First-principles data

Fe2Si3 (P-3m1) / DFT-LDA / mean density of states in a window of roughly ±0.4 eV centred on EF: 0.621 states/eV per atom
FeSc2C2 (C2/m), Ni at the Fe position, 1 of 6 replaced / r2SCAN meta-GGA / mean density of states in a window of roughly ±0.4 eV centred on EF: 0.474 states/eV per atom / spin polarization ratio near the Fermi energy: -14.58 % / total spin magnetic moment of the cell: 7.889 μB / largest single-site spin moment (m_max): 1.867 μB
BaAgAl3 (I4mm), neutral Ba vacancy, 25-atom cell / HISS / mean density of states in a window of roughly ±0.4 eV centred on EF: 0.373 states/eV per atom
Ta3Zr2Ge4(010) surface (P21/c), thickness t = 3.5 Å / HSE06 hybrid DFT / theoretical band-gap energy: 0.00 eV